{"formula": "manganese(II) phosphate", "sg": "P2₁/c, monoclinic", "xc": "r2SCAN+rVV10", "G-modulus [GPa]": 37, "Young's modulus of elasticity [GPa]": 99}
{"formula": "VAu₅", "sg": "Cmmm, orthorhombic", "xc": "r2SCAN", "G-modulus [GPa]": 33, "Young's modulus of elasticity [GPa]": 92}
{"formula": "ZnSn(BO3)2", "sg": "R-3", "xc": "r2SCAN+rVV10", "G-modulus [GPa]": 80, "Young's modulus of elasticity [GPa]": 209}
{"formula": "CdZn₄Se₅", "sg": "I-4m2, tetragonal", "xc": "r2SCAN", "G-modulus [GPa]": 26, "Young's modulus of elasticity [GPa]": 68}